{"compound": "OH-terminated α-cristobalite SiO2(101) with 4.9 single Si-OH groups per nm²", "system": "band of the O-H stretch of OH bonded to Si (the higher in wavenumber of 2 such; one mode per cell) at the reacting site before the step O-SiH2I* + H2O → O-SiH2(OH)* + HI (earlier: SiH2I2 binds at O-H and loses I as HI), cell area 1.6 nm²", "method": "rev-vdW-DF2", "mean length of the stretching bonds [Å]": 0.971}
{"compound": "β-Si3N4(0001) with 6.0 NH2 and 6.0 NH per nm²", "system": "band of the free N-H stretch of weakly hydrogen-bonded NH2 bonded to Si (one mode per cell) at the reacting site after the step N-HfCl3* + NH3 → N-HfCl2(NH2)* + HCl (earlier: HfCl4 binds at N-H and loses Cl as HCl), 1.5 nm² cell", "method": "PBEsol", "remark": "the product may have lower forms", "mean length of the stretching bonds [Å]": 1.022}
{"compound": "H–Si(100)(2×1) with one Si–H bond per dimer atom", "system": "band of the Si-H stretch of SiH bonded to three Si (one mode per cell) at the reacting site before the step Si-H* + Si(nPr)(OMe)3 → Si-Si(nPr)(OMe)2* + MeOH, cell area 1.2 nm²", "method": "rev-vdW-DF2", "mean length of the stretching bonds [Å]": 1.505}
{"compound": "Ge(100)-(2×1), with one H on each dimer atom", "system": "band of the symmetric N-C stretch of CH3 bonded to N (mixed with the rock of CH3 bonded to N; one mode per cell) at the reacting site after the step Ge-H* + SiMe3(NMe2) → Ge-NMe2* + SiHMe3, 1.3 nm² cell", "method": "PBEsol", "remark": "the product may have lower forms", "mean length of the stretching bonds [Å]": 1.448}
{"compound": "adsorbate-free α-Al2O3(0001)", "system": "band of the symmetric C-H stretch of CH3 bonded to Si (3 modes per cell) at the reacting site after the step SiMe3(NMe2) → SiMe3* + NMe2*, cell area 1.4 nm²", "method": "rev-vdW-DF2", "remark": "the product may have lower forms", "mean length of the stretching bonds [Å]": 1.104}
{"compound": "NH2/H-terminated AlN(10-10) (one NH2 on each surface Al, one H on each surface N)", "system": "band of the Al-N stretch of NH2 bonded to Al (mixed with the motion of the slab's own bonds; one mode per cell) at the reacting site after the step N-H* + SiMe3(NMe2) → N-SiMe3* + HNMe2, cell area 0.9 nm²", "method": "rev-vdW-DF2", "remark": "the product may have lower forms", "mean length of the stretching bonds [Å]": 1.843}
{"compound": "(-111) facet of monoclinic HfO2 hydroxylated to 2.3 terminal and 2.3 bridging OH sites per nm²", "system": "band of the O-H stretch of hydrogen-bonded OH bonded to two Hf (one mode per cell) at the reacting site after the step O-H* + SiMe2(NMe2)2 → O-SiMe2(NMe2)* + HNMe2, cell area 1.3 nm²", "method": "rev-vdW-DF2", "remark": "the product may have lower forms", "mean length of the stretching bonds [Å]": 0.988}
{"compound": "OH-terminated monoclinic ZrO2(-111) (4.5 bridging OH nm⁻²)", "system": "band of the O-H stretch of OH bonded to two Zr (the lower in wavenumber of 2 such; one mode per cell) at the reacting site after the step O-H* + MoO2Cl2 → O-MoO2Cl* + HCl, cell area 1.3 nm²", "method": "r²SCAN+rVV10", "remark": "the product may have lower forms", "mean length of the stretching bonds [Å]": 0.964, "Cartesian force constant between the bond's two atoms (along the bond) [eV/Å²]": 48.8}
{"compound": "diamond(111) with each topmost C atom bonded to one H atom", "system": "band of the Mo-Cl stretch of Cl bonded to Mo (mixed with the skeletal bend at Mo bonded to C, Cl and two O; one mode per cell) at the reacting site after the step C-H* + MoO2Cl2 → C-MoO2Cl* + HCl, cell area 0.9 nm²", "method": "PBEsol", "remark": "the product may have lower forms", "mean length of the stretching bonds [Å]": 2.274}